First-principles data

[PBEsol on HSE06 geometries] sapphire (alumina), copper interstitial defect, charge +2, spin 1/2, about Ci symmetry, nucleus: Al with 6 O at 1.82 to 2.07 Å, 3.7 Å from the atom with the most spin, mean of 4 alike: ²⁷Al quadrupolar coupling constant = 3.03 MHz, site spin magnetisation (Voronoi-cell integration) = 0.003 electrons